{"compound": "monoclinic Ca2 Rh2 Sb1 (100)", "space_group": "C2/c", "system": "19.2 Å slab", "method": "DFT-PBEsol", "work function φ [eV]": 3.38}
{"compound": "monoclinic Cu1 Ni1 O2 (100)", "space_group": "C2/m", "system": "7.2 Å slab", "method": "TASK", "remark": "doubtful", "work function φ [eV]": 4.15}
{"compound": "trigonal Au2 Ga2 Sc1 Y1 (11-20)", "space_group": "P-3m1", "system": "4.4 Å slab", "method": "DFT-r2SCAN", "work function φ [eV]": 4.10}
{"compound": "In6 Y1", "system": "film, in (100) orientation,, thickness ~10 Å, Sn replacing the outermost In atoms", "method": "vdW-DF3-opt1", "work function φ [eV]": 4.39}
{"compound": "Sr2PdZn", "space_group": "R3m", "system": "(11-20) surface, 4.4 Å film", "method": "DFT-PBEsol", "work function φ [eV]": 2.70}
{"compound": "Pd2NiAu", "space_group": "P4/mmm", "system": "(110) surface, 7.9 Å film", "method": "DFT-PBEsol", "work function φ [eV]": 5.23}
{"compound": "rhombohedral C2 Nb1 V2 (11-20)", "space_group": "R-3m", "system": "9.0 Å slab", "method": "DFT-HSE06", "work function φ [eV]": 3.56}
{"compound": "tetragonal Co1 Mn1 Te2", "space_group": "P-4m2", "system": "2D slab, layer count 1", "method": "rVV10", "remark": "doubtful: the cells may be in different spin or electronic states, so their differences needn't come from the stated change", "work function φ [eV]": 4.55}
{"compound": "monoclinic Al2 Mg7 Zn2 (010)", "space_group": "C2/m", "system": "8.2 Å slab", "method": "DFT-HSE06", "work function φ [eV]": 3.50}
{"compound": "orthorhombic C1 Te1 Y3 (100)", "space_group": "Cmcm", "system": "7.6 Å slab", "method": "r2SCAN+SOC", "work function φ [eV]": 2.97}
{"compound": "tetragonal C5 Hf1 Ta3 W1 (110)", "space_group": "I4mm", "system": "8.9 Å slab", "method": "rev-vdW-DF2", "work function φ [eV]": 3.95}
{"compound": "IrSbAs", "space_group": "P21/c", "system": "(001) surface, 5.9 Å film", "method": "DFT (LDA)", "work function φ [eV]": 4.82}